First-principles data

## (101) surface of α-cristobalite SiO2 with a single-silanol density of 4.9 nm⁻², etch step (*O)3Si(CF3) + HCl(g) → (*O)3SiCl + CHF3(g) (HCl replacing CF3), computational cell spanning 1.63 nm² in the surface plane
r2SCAN+rVV10 results
remark: not checked against measurements
energy change on adsorption of the intact reactant (negative if bound): -0.29 eV
reaction energy from separated reactants to separated products: -1.28 eV
ΔE_rxn from isolated reactants to adsorbed products (before desorption): -1.64 eV
desorption energy of the gas-phase product: 0.36 eV

## chlorine-terminated Si(110) surface, reaction Si2H6(g) + Cl* → SiH3* + SiH3Cl(g) (exchange with a surface group; the two bonds swap partners) at a surface Si atom, cell cross-section 1.25 nm² parallel to the surface
ωB97M-V//r2SCAN+rVV10 results
remark: not checked against measurements; includes the strain of a crowded layer
energy of adsorption before reaction, with negative values for bound states: -0.31 eV
reaction energy from separated reactants to separated products: -0.37 eV